Calculated properties

Sn2PdRh3La2 in P3m1, no. 156 by r²SCAN => interband ε2 (0.5 eV) 76, interband ε2 (0.75 eV) 29, interband ε2 (1 eV) 20, interband ε2 (1.25 eV) 17, interband ε2 (1.5 eV) 16, interband ε2 (2 eV) 15
MgSe2O7 in P-1 by r²SCAN => nearest neighbours (Se–O) 1.61 Å, nearest neighbours (Mg–O) 2.05 Å
SnN2F2 in Cm, no. 8 by r2SCAN+rVV10 => energy above hull 145 meV/atom, cohesive energy 4.31 eV/atom, density 3.21 g/cm³, formation energy with spin-orbit coupling -1.335 eV/atom
Pu2CuSi2 in C2/m by r²SCAN => mean Bader basin volume (Pu) 21.8 Å³, mean Bader basin volume (Cu) 14.7 Å³, mean Bader basin volume (Si) 19.8 Å³
La5Ir2Pt in Cmcm by r²SCAN => plasma frequency 2.26 eV, rms Fermi velocity 3.31 ×10⁵ m/s, resistivity times mean free path 34.2 ×10⁻¹⁶ Ω m², lowest plasma frequency 1.59 eV, highest plasma frequency 2.73 eV, resistivity times mean free path along best axis 25.7 ×10⁻¹⁶ Ω m²
GePTe in Pnna, no. 52 by r2SCAN+rVV10 => gap slope with pressure -302 meV/GPa, calculated gap slope with log volume 4.06 eV, calculated least direct gap slope with log volume 1.93 eV, hydrostatic bulk modulus 13.5 GPa
IrTaY in Imma, no. 74 by r²SCAN => states at Fermi level with spin-orbit coupling 0.68 per eV per atom, cohesive energy with spin-orbit coupling 6.63 eV/atom
Gd5La3O12 in I2_12_12_1, no. 24 by r²SCAN => hole mass (along b) 3.4 m_e, hole mass (along a) 5.7 m_e, hole mass (along c) 8.2 m_e
Be2Te7Cl6 in Pnnm by r2SCAN+rVV10 => distance to the next valence band 0.00 eV
LaSrNaF6 in P3, no. 143 by r2SCAN shifted to the HSE06 gap => refractive index at long wavelengths 1.50, electronic permittivity 2.24, refractive index at 589 nm 1.51, birefringence at long wavelengths 0.007, birefringence at 589 nm 0.007, Abbe number 100
In3Ir2La3 in C2/m, no. 12 by r²SCAN => nearest neighbours (Ir–In) 2.70 Å, nearest neighbours (La–Ir) 2.73 Å, nearest neighbours (La–In) 3.30 Å, nearest neighbours (In–In) 3.39 Å
Ni2Ra2RbF9 in R3m, no. 160 by r2SCAN+U => mean electron mass 11.00 electron masses
Y6P2Se3S in C2/m by r²SCAN => shear modulus 55.1 GPa, Young's modulus 136 GPa, Poisson ratio 0.24, density 5.16 g/cm³, hydrostatic bulk modulus 86.0 GPa, universal anisotropy index 0.82
AgDyGe in P-62m, no. 189 by r²SCAN => states at the Fermi level per eV per atom of its element (Dy 5d) 0.19, states at the Fermi level per eV per atom of its element (Ag 4d) 0.015, states at the Fermi level per eV per atom of its element (Ge 4s) 0.002, states at the Fermi level per eV per atom of its element (Ge 4p) 0.071
ordered In0.2Al0.8Sb in Imm2, no. 44 by r2SCAN+rVV10 => bulk modulus 55 GPa
Ti6VRh5 in Cmmm by r²SCAN => net moment 0.00 μB per atom